{"compound": "monoclinic Zr8O2N3", "space_group": "C2/m", "method": "DFT (r2SCAN)", "r2SCAN superconducting gap anisotropy on the Fermi surface [%]": 33, "intrinsic coherence length ξ0 from r²SCAN [nm]": 84, "London magnetic penetration depth of the defect-free crystal from r2SCAN [nm]": 90, "electron–phonon coupling constant times mean square phonon energy in r2SCAN [meV²]": 603, "logarithmic average phonon frequency ω_log in r2SCAN [meV]": 25.8, "pair-breaking current density in the absence of defects [MA/cm²]": 14.8}
{"compound": "hexagonal ScNi2Ge", "space_group": "P63/mmc", "system": "(10-13) surface plane, NM calculation", "method": "DFT (r2SCAN)", "specific surface energy [J m⁻²]": 1.69}
{"compound": "monoclinic Mg4Fe3GaO4(BO3)4", "space_group": "Pm", "method": "r2SCAN+U", "calculated energy gap [eV]": 2.41}
{"compound": "tetragonal MnPt12Sn3", "space_group": "P4/mmm", "method": "DFT (r2SCAN)", "shear elastic modulus [GPa]": 71, "Young's modulus E [GPa]": 193}
{"compound": "Cd5Se4S", "space_group": "P3m1", "method": "DFT (r2SCAN)", "mean atomic volume [Å³/atom]": 28.1}
{"compound": "zinc-blende GaP", "space_group": "F-43m", "method": "evGW0 from r2SCAN", "smallest direct gap from eigenvalue self-consistent GW0 [eV]": 2.99, "measured": "smallest direct gap = 2.9 eV (300 K)"}
{"compound": "hexagonal Hf2TaB6", "space_group": "P6/mmm", "method": "DFT (r2SCAN)", "shear elastic modulus [GPa]": 236, "Young's modulus E [GPa]": 550}
{"compound": "cubic barium titanate", "system": "(110) surface plane", "method": "DFT (r2SCAN)", "specific surface energy [J m⁻²]": 1.17}
{"compound": "cubic CuGa5O8", "space_group": "F-43m", "system": "(311) surface plane", "method": "r2SCAN+U", "specific surface energy [J m⁻²]": 1.10}
{"compound": "tetragonal Zn3AlO4", "space_group": "I-42m", "method": "DFT (r2SCAN)", "mean atomic volume [Å³/atom]": 11.8}
{"compound": "tetragonal AgAu5Si", "space_group": "P4/mmm", "method": "DFT (r2SCAN)", "ratio of the second-largest to the largest principal plasma energy": 1, "flat-surface solar absorptance [%]": 24, "visible light transmittance of a film 10 nm thick [%]": 36, "localized surface plasmon resonance quality factor −ε1/ε2 at 633 nm": 1.51, "reflectance (633 nm) [%]": 79, "reflectivity difference ΔR between polarisations at λ = 633 nm [points]": 3}
{"compound": "rhombohedral YCr(BO3)2", "space_group": "R-3", "method": "DFT (r2SCAN)", "volumetric mass density [g/cc]": 4.22, "decomposition energy ΔEd (compound minus competing phases) [meV/atom]": 14, "energy of cohesion [eV per atom]": 6.64}
{"compound": "monoclinic Mn2Ge3O8", "space_group": "C2/m", "method": "r2SCAN+U", "mean atomic volume [Å³/atom]": 10.7}
{"compound": "monoclinic Ge2Te3", "space_group": "C2/m", "method": "r2SCAN+U+rVV10", "mean atomic volume [Å³/atom]": 35.3}
{"compound": "orthorhombic K2PtAs2", "space_group": "Cmcm", "method": "hybrid DFT (HSE06)", "formation energy [eV per atom]": -0.60}
{"compound": "hexagonal KSnP", "space_group": "P63mc", "method": "r2SCAN+rVV10", "volumetric mass density [g/cc]": 3.60, "decomposition energy ΔEd (compound minus competing phases) [meV/atom]": -44, "energy of cohesion [eV per atom]": 3.10}